Within PBE, ordered Mg$_{0.5}$Cd$_{0.5}$Pt$_{3}$ (Fm$\bar{3}$m) is found to have a net magnetic moment μ of 0.00 Bohr magnetons per atom.
ordered IrIn$_{0.2}$Ga$_{0.8}$ (P4/mmm) was studied in r²SCAN, where its net magnetic moment μ equals 0.00 Bohr magnetons per atom.
magnesite (magnesium carbonate) was studied in r²SCAN, where its net magnetic moment μ equals 0.00 Bohr magnetons per atom.
Within r2SCAN+rVV10, TlHfTeSe (P3m1) is found to have a net magnetic moment μ of 0.00 Bohr magnetons per atom.
InTiSeBr5 (P2) was studied in r2SCAN+rVV10, where its net magnetic moment μ equals 0.00 Bohr magnetons per atom.
beryllium pyrophosphate (Be$_{2}$P$_{2}$O$_{7}$) (Pmn2$_{1}$) was studied in r²SCAN, where its net magnetic moment μ equals 0.00 Bohr magnetons per atom.
Within r²SCAN, Y2Zr2Cu7Al4 (Cmm2) is found to have a net magnetic moment μ of 0.00 Bohr magnetons per atom.
La$_{2}$GdYO$_{6}$ (lanthanum gadolinium yttrium oxide) (Pm) was studied in r²SCAN, where its net magnetic moment μ equals 0.00 Bohr magnetons per atom.
Cr2AsP (Pmma) was studied in r²SCAN, where its net magnetic moment μ equals 0.00 Bohr magnetons per atom.
Within HSE06+D3, LiBiO$_{2}$ (lithium bismuth oxide) (P4/nmm) is found to have a net magnetic moment μ of 0.00 Bohr magnetons per atom.
Within r2SCAN+rVV10, Mg(OH)I (Pnma) is found to have a net magnetic moment μ of 0.00 Bohr magnetons per atom.
Within r²SCAN, PrRh3Ge7 (No. 167) (remark: 4f moments left out) is found to have a net magnetic moment μ of 0.00 Bohr magnetons per atom.
the Cs-Li-Pt-Ga compound Cs$_{2}$Li$_{2}$Pt$_{3}$Ga$_{4}$ (P$\bar{3}$m1) was studied in PBE, where its net magnetic moment μ equals 0.00 Bohr magnetons per atom.
MgPdPt (Pnma) was studied in r²SCAN, where its net magnetic moment μ equals 0.00 Bohr magnetons per atom.
Within r2SCAN+rVV10, TlAlSi2As4 (Ima2) is found to have a net magnetic moment μ of 0.00 Bohr magnetons per atom.
Within r2SCAN+rVV10, ZnBe$_{3}$Te$_{4}$ (zinc beryllium telluride) (P3m1) is found to have a net magnetic moment μ of 0.00 Bohr magnetons per atom.
BaCuSi (P63/mmc) was studied in r²SCAN, where its net magnetic moment μ equals 0.00 Bohr magnetons per atom.
Within r²SCAN, strontium monosilicide (SrSi) (Pnma) is found to have a net magnetic moment μ of 0.00 Bohr magnetons per atom.
TiTa3Cu2 (P4mm) was studied in r²SCAN, where its net magnetic moment μ equals 0.00 Bohr magnetons per atom.
bütschliite K$_{2}$Ca(CO$_{3}$)$_{2}$ was studied in HSE06+D3, where its net magnetic moment μ equals 0.00 Bohr magnetons per atom.
NaMgScBr6 (C2) was studied in r2SCAN+rVV10, where its net magnetic moment μ equals 0.00 Bohr magnetons per atom.
the Ba-Mg-Pt compound BaMgPt (P4/nmm) was studied in r2SCAN+rVV10, where its net magnetic moment μ equals 0.00 Bohr magnetons per atom.
ordered Ba$_{0.75}$Ca$_{0.25}$Tb$_{2}$PdO$_{5}$ (I4) was studied in r²SCAN (remark: 4f moments left out), where its net magnetic moment μ equals 0.00 Bohr magnetons per atom.
CsPd$_{2}$TlGe$_{2}$ (cesium palladium thallium germanide) (P4mm) was studied in r2SCAN+rVV10, where its net magnetic moment μ equals 0.00 Bohr magnetons per atom.